DFT (LDA) predicts that a two-dimensional (2D) nanosheet of GeBi2Te4 (space group R-3m) (1 layer thick) has an effective mass of electrons of 0.10 mₑ.
DFT-PBE gives ordered BaSe0.75S1.25 (space group P1) (remark: doubtful) an effective mass of electrons of 0.26 mₑ.
DFT-PBEsol predicts that ordered ZnSn0.5Si0.5N2 (space group Pc) has an effective mass of electrons of 0.19 mₑ.
DFT-PBE gives NaLiSe (space group F-43m) an effective mass of electrons of 0.26 mₑ.
DFT (LDA) gives a two-dimensional (2D) nanosheet of beta-zirconium nitride chloride (1 layer thick) an effective mass of electrons of 0.59 mₑ.
DFT-PBE predicts that ordered CuIn0.5Al0.5O2 (space group R-3m) has an effective mass of electrons of 0.54 mₑ.
DFT (LDA) predicts that a sheet of Sn2SSe (space group Pmc21) (2 layers) has an effective mass of electrons of 0.15 mₑ.
rev-vdW-DF2 predicts that a two-dimensional (2D) nanosheet of P-gold(I) bromide (3 layers thick) has an effective mass of electrons of 0.64 mₑ.
GLLB-SC gives a two-dimensional (2D) nanosheet of tungsten disulfide (WS2) (space group P6_3/mmc) (1 layer thick) an effective mass of electrons of 0.31 mₑ.
PBE+D3(BJ) predicts that a two-dimensional (2D) nanosheet of ordered WSe1.75S0.25 (space group R3m) (1 layer thick) has an effective mass of electrons of 0.59 mₑ.
DFT-PBEsol gives Ta2NbVO10 (space group Pm) (remark: doubtful) an effective mass of electrons of 1.67 mₑ.
DFT-PBEsol predicts that ScInN2 (space group C2/m) (remark: doubtful) has an effective mass of electrons of 0.43 mₑ.
DFT (LDA) predicts that SnWO5 (space group Pmc2_1) has an effective mass of electrons of 0.39 mₑ.
r2SCAN+rVV10 gives PbSnSSe (space group R3m) (remark: doubtful: the gap is so narrow that the bands may be inverted) an effective mass of electrons of 0.13 mₑ.
DFT-PBE gives InGaS3 (space group R3c) an effective mass of electrons of 0.08 mₑ.
DFT-r2SCAN gives a two-dimensional (2D) nanosheet of MoSeTe (space group P6_3mc) (1 layer thick) an effective mass of electrons of 0.57 mₑ.
DFT-PBEsol predicts that ordered CdAl1.5Ga0.5S4 (space group C2) has an effective mass of electrons of 0.25 mₑ.
MS2 gives HfZr2O6 (space group C2) an effective mass of electrons of 0.63 mₑ.
DFT (LDA) gives MgZn3S3Te (space group Amm2) an effective mass of electrons of 0.16 mₑ.
WC predicts that KNaPdH4 (space group I-4m2) has an effective mass of electrons of 0.62 mₑ.
DFT-PBEsol gives Li4SrN2 (space group I4_1/amd) an effective mass of electrons of 0.27 mₑ.
DFT-PBEsol predicts that ordered KSn1.25Si1.75P3 (space group Pm) has an effective mass of electrons of 0.44 mₑ.
DFT (LDA) predicts that ordered In0.4Al0.6P0.4As0.6 (space group R3m) has an effective mass of electrons of 0.35 mₑ.
revPBE predicts that SiGeO4 (space group C2221) has an effective mass of electrons of 0.57 mₑ.